DFT results

| formula | symmetry | functional | net moment [μB per atom] |
|---|---|---|---|
| AlBa2LiSi2 | Imm2 | DFT (r2SCAN) | 0.00 |
| BiRaO2I | Cmcm | r²SCAN+rVV10 | 0.00 |
| Ag2TlAsS4 | I-42m | r²SCAN+rVV10 | 0.00 |
| RbFeCl4 | I-42m | r²SCAN+U | 0.83 |